First-principles data

* melt-quenched amorphous InGaZnO4 (quench rate 3 K/ps), In atom (with a share of the trapped electrons; neighbours O at 2.09, 2.09 and 2.15 Å; nearest metal Ga at 2.62 Å; 3.93 Å from the defect) at interstitial H (charge -1; as a hydroxyl; nearest metals Ga at 2.2 Å, In at 2.5 Å, Zn at 2.6 Å, Ga at 2.7 Å and Ga at 2.8 Å): LAK ΔSCF on r2SCAN geometries (remark: not checked against measurements; a learned potential made the glass; it may ionize in a larger cell; metals trap two of the electrons, and in HSE06 such forms are almost never as stable as charge +1; includes a lasting rearrangement of the glass; without the cell's charged background, about 0.2 eV higher per unit of positive charge) core-level In 3d binding-energy shift (relative to its element's mean in the defect-free film) -0.74 eV